First-principles data

MACE-MPA-0 (machine-learned potential) predicts that Cd₂Cl₇K₃ (I4/mmm, No. 139) (ε_biax = -2.25% in the (100) plane) has an elastic strain energy of 4.436 meV per atom and an average in-plane stress (tensile positive) of -1.082 GPa.